Calculated properties

Compound; System; Theory; Remark; Result
aqueous-phase H2SO5 oxidation of the Si-Si bond in SiHF-Si on a silicon (100) surface modeled by an edge of a ten-atom silicon cage with H termination; 3 additional explicit water molecules, 1 M preassociated etchant, stepwise oxidation; LC-ωPBE-D3(BJ)/SMD//B3LYP-D4; this method missed its lab check; "Gibbs energy barrier at 25 °C (largest rise from the reactants or any minimum reached first) 105.6 kJ/mol; log10 of the Eyring rate per bond in s⁻¹ (25 °C, 1 mol/L of preassociated etchant) -5.7"
NH2O⁻ attack on the germanium model cluster GeH2(GeH3)-H in water with cleavage of the Ge–H bond; 3 extra explicit H2O, [etchant] = 1 M, associative alternative to the lowest pathway found; LC-ωPBE-D3(BJ)/SMD//B3LYP-D4; "this method missed its lab check; ωB97M-V's barriers for Ge and SiGe are far above those from measured etch rates"; Gibbs energy barrier at 25 °C (largest rise from the reactants or any minimum reached first) 128.5 kJ/mol
H2O2 oxidation of the Si–H bond of the Si model cluster SiH(SiH3)2–H in water; 4 extra explicit H2O, [etchant] = 1 M, multistep oxidation pathway; LC-ωPBE-D3(BJ)/SMD//B3LYP-D4; this method missed its lab check; "Gibbs energy barrier at 25 °C (largest rise from the reactants or any minimum reached first) 164.9 kJ/mol; log10 of the Eyring rate per bond in s⁻¹ (25 °C, 1 mol/L of etchant) -16.1"
cleavage by H3PO4 in water of the Si-O bond linking Si(OH)3 and OSi(CH3)3 in a cluster model of a silylated oxide or low-k film; 3 extra explicit H2O, [etchant] = 1 M, associative alternative to the lowest pathway found; LC-ωPBE-D3(BJ)/SMD//B3LYP-D4; this method missed its lab check; Gibbs energy barrier at 25 °C (largest rise from the reactants or any minimum reached first) 74.7 kJ/mol
acid attack by aqueous H3O⁺ on the silicon nitride model cluster Si(NH2)3-NH2 with hydrolysis of its Si–N bond; 2 extra explicit H2O, [etchant] = 1 M, associative alternative to the lowest pathway found; LC-ωPBE-D3(BJ)/SMD//B3LYP-D4; "this method missed its lab check; ωB97M-V's Si-N barriers are far below those from measured etch rates"; Gibbs energy barrier at 25 °C (largest rise from the reactants or any minimum reached first) 39.0 kJ/mol
the aqueous cleavage of the Si-N bond of Si(OSiH3)(NH2)2-NHSiH3 (a cluster model of silicon oxynitride) by water (helped by NH3); 3 further explicit waters, etchant at 1 mol/L, associative path; PBE0-D3(BJ)/SMD//B3LYP-D4; "this method missed its lab check; probably overstates the barrier, as another protonated group would leave first; ωB97M-V's Si-N barriers are far below those from measured etch rates"; "Gibbs energy barrier at 25 °C (largest rise from the reactants or any minimum reached first) 48.4 kJ/mol; log10 of the Eyring rate per bond in s⁻¹ (25 °C, 1 mol/L of etchant) 4.3"
H3PO4-induced Ge–N bond rupture in the oxidized germanium nitride surface model GeF3-NH2 under aqueous conditions; 3 extra explicit H2O, [etchant] = 1 M, associative alternative to the lowest pathway found; r2SCAN-D4/SMD//B3LYP-D4; "this method missed its lab check; rough, as a constrained structure stands in for a saddle"; Gibbs energy barrier at 25 °C (largest rise from the reactants or any minimum reached first) 90.2 kJ/mol
GaF2(H2O)-NHGa(OH)2(H2O) + H2O2(aq) Ga-N bond-cleavage step without O-O scission, on a cluster model of GaN; 3 additional explicit water molecules, 1 M etchant, alternative to the lowest pathway found, incoming group binds to the metal first; ωB97M-V/SMD//B3LYP-D4; "this method missed its lab check; the metal has fewer neighbors than in many solids, so may react far more easily than its film; the metal may hold too few waters; ωB97M-V's barriers on metals are below measured ones; forms with a further bridge, which can be much lower, were left out"; Gibbs energy barrier at 25 °C (largest rise from the reactants or any minimum reached first) 72.9 kJ/mol
reaction of Sc(OH)2(H2O)–OSc(OH)2(H2O) (model compound for Sc2O3) with HF and the H3O⁺ ion that cleaves the Sc–O linkage in water; explicit solvation by 3 extra waters, 1 molar etchant in preassociated form, bond from metal to entering group formed first; LC-ωPBE-D3(BJ)/SMD//B3LYP-D4; "this method missed its lab check; the metal has fewer neighbors than in many solids, so may react far more easily than its film; the metal may hold too few waters; ωB97M-V's barriers on metals are below measured ones; forms with a further bridge, which can be much lower, were left out"; "Gibbs energy barrier at 25 °C (largest rise from the reactants or any minimum reached first) 48.6 kJ/mol; log10 of the Eyring rate per bond in s⁻¹ (25 °C, 1 mol/L of preassociated etchant) 4.3"
acid hydrolysis of the Si–O bond in the SiO2 cluster model Si(OH)3-OSiH3 by aqueous H3O⁺; 6 extra explicit H2O, [etchant] = 1 M, associative alternative to the lowest pathway found; ωB97M-V/C-PCM//B3LYP-D4; "this method missed its lab check; probably too high, as the hydronium must stay beside the bond"; Gibbs energy barrier at 25 °C (largest rise from the reactants or any minimum reached first) 79.9 kJ/mol
Si-N bond breaking by H2O, with assistance from H3PO4, in the water-solvated Si(NH2)3-NHBH2 cluster model of SiBN; associative pathway, 3 additional explicit waters, etchant concentration 1 mol/L; PBE0-D3(BJ)/SMD//B3LYP-D4; "this method missed its lab check; probably overstates the barrier, as another protonated group would leave first; ωB97M-V's Si-N barriers are far below those from measured etch rates"; "Gibbs energy barrier at 25 °C (largest rise from the reactants or any minimum reached first, even off the path) 98.4 kJ/mol; log10 of the Eyring rate per bond in s⁻¹ (25 °C, 1 mol/L of etchant) -4.5"
aqueous-phase reaction of H3PO4, aided by H3O⁺, with the silicon nitride model compound Si(NH2)F2-N(SiH3)2 to break the Si–N bond; associative route in 1 M pre-associated etchant with 3 extra explicit solvent waters; PBE0-D3(BJ)/SMD//B3LYP-D4; "this method missed its lab check; probably overstates the barrier, as another protonated group would leave first; ωB97M-V's Si-N barriers are far below those from measured etch rates"; "Gibbs energy barrier at 25 °C (largest rise from the reactants or any minimum reached first) 29.8 kJ/mol; log10 of the Eyring rate per bond in s⁻¹ (25 °C, 1 mol/L of preassociated etchant) 7.6"